First-principles data

[r²SCAN+rVV10] thiophene adsorbed on W(110), with half a layer of O in threefold hollows (2×1), coverage 0.88 per nm², intact (remark: not checked against measurements): adsorption energy, negative when adsorption is favourable = -0.80 eV
[transition-state theory on optB88-vdW//r²SCAN+rVV10] amorphous SiO2 with 4.1 OH per nm², reaction O-H* + HfCpCl3 → O-HfCl3* + CpH (HfCpCl3 = trichloro(cyclopentadienyl)hafnium), 1.45 nm² cell, gas at 10 Pa (remark: r2SCAN+rVV10 missed its lab check on sticking probabilities; includes a surface proton's move; one patch of a glass that a learned potential made; the adsorbed and transition states count from slightly different forms of the surface; the reference surface relaxed to a lower form; the slab has a lower form; with estimated vibrations): log10 of the site-normalised net rate (s⁻¹) at 150 °C, parallel reactions not considered = -1.6, log10 of the site-normalised net rate (s⁻¹) at 250 °C, parallel reactions not considered = -1.8, log10 of the site-normalised net rate (s⁻¹) at 350 °C, parallel reactions not considered = -1.9, log10 of the site-normalised net rate (s⁻¹) at 450 °C, parallel reactions not considered = -1.9
[transition-state theory on rev-vdW-DF2//r²SCAN+rVV10] Ru(0001) (clean surface), triethylaluminium adsorbed, 1.01 nm² cell (remark: this method missed its lab check on desorption): Arrhenius parameter Ea of molecular desorption at 250 °C = 2.44 eV, log10 of the rate coefficient for molecular desorption in s⁻¹ at 150 °C = -9.5, log10 of the rate coefficient for molecular desorption in s⁻¹ at 250 °C = -4.0, log10 of the rate coefficient for molecular desorption in s⁻¹ at 350 °C = -0.2, log10 of the rate coefficient for molecular desorption in s⁻¹ at 450 °C = 2.5
[a collision-limit estimate on CCSD(T)//PBE0-D3(BJ)] gas-phase reaction GaMe2(NHtBu) → GaMe2 + NHtBu (remark: not checked against measurements): upper-bound log10 k(p→∞) at 200 °C, with k in s⁻¹ = -21.1, upper-bound log10 k(p→∞) at 300 °C, with k in s⁻¹ = -13.9, upper-bound log10 k(p→∞) at 400 °C, with k in s⁻¹ = -8.9
[r²SCAN+rVV10//rev-vdW-DF2] Cp/Si-terminated CoSi2(111), 1.12 nm² cell (remark: not checked against measurements; lies above a mixture of thinner and denser layers in rev-vdW-DF2; the thin slab's top layer has slid): mean reaction energy per adsorbate for forming the adlayer from CH4(g) and H2(g), at 4.5 nm⁻² = 6.52 eV
[GGA-PBEsol] otherwise H-covered Si(110), band of the bend of SiH bonded to three Si (2 modes per cell) at the reacting site before the step SiH2Cl* → SiH* + HCl(g) (at two bonded surface atoms (Ge-SiH2Cl and Ge-H)), 1.3 nm² cell: intensity-weighted mean harmonic frequency = 591 cm-1
[B2GP-PLYP-D3(BJ)//ωB97X-D3(BJ)] e + CBrI → Br + CI+ + 2e (dissociative ionization, gas phase) (remark: this method's mean absolute error is over its lab check's limit): thermochemical reaction threshold ΔE(0 K) = 11.15 eV
[PBEsol ΔSCF on HSE06 geometries] SiO2 film on Si3N4, Si atom (bonded to 4 O at 1.58 to 1.75 Å; 2.6 Å from the defect's centre; 1.2 Å into the amorphous SiO2 from the interface) at an O vacancy (charge +2; 2.7 Å into the amorphous SiO2 from the interface) in a stack (remark: atoms' shifts narrowly missed their lab check; one small model of the interface; a final state kept from drawing electrons into an empty level; the frozen core made Si's shifts 12% too large in test molecules; includes this model's interface dipole): ΔBE(Si 2p) vs. the interior mean of defect-free amorphous Si3N4 = 3.61 eV, Si 2p ΔBE (initial-state part, ref. mean BE inside a-Si3N4 without the defect) = 2.83 eV, final-state relaxation component of the silicon 2p photoemission shift from the average line inside the amorphous Si3N4 before the defect is introduced = 0.78 eV
[ωB97X-D3(BJ)] transition state for the gas-phase ligand-exchange reaction MoOCl3 + BH3 → MoH(O)Cl2 + BH2Cl, doublet path, step 2 of 2: net spin population (α − β) on the first reactant moiety = 0.97
[HSE06 on r²SCAN+rVV10 geometries] a 5-layer stack of WS2 in AbA CaC AbA CaC AcA stacking, sites lettered from the bottom, anions in capitals (remark: not checked against measurements): valence band maximum at the Γ point with respect to the top-surface vacuum level = -5.500 eV, fraction of the VBM state localized on layer 1 from the bottom = 6 %, fraction of the VBM state localized on layer 2 from the bottom = 27 %, fraction of the VBM state localized on layer 3 from the bottom = 41 %, fraction of the VBM state localized on layer 4 from the bottom = 22 %, fraction of the VBM state localized on layer 5 from the bottom = 4 %
[r²SCAN+rVV10] fluorinated bixbyite In2O3(111), with 3.4 bridging F per nm², after replacing 1.1 O per nm² by 2 F each, 1.78 nm² cell: energy of the highest occupied electronic state in the slab's upper half, with the vacuum level at zero = -7.38 eV, LUMO energy of the top half of the slab with respect to the vacuum level = -5.52 eV
[RPBE//rev-vdW-DF2] the reaction CH3CCH* → CH3CC* + H* on Si-terminated C49-TiSi2(021) (axes a < c < b): activation barrier relative to the adsorbed reactant = 0.63 eV, transition-state energy relative to the gas-phase reactant = -0.77 eV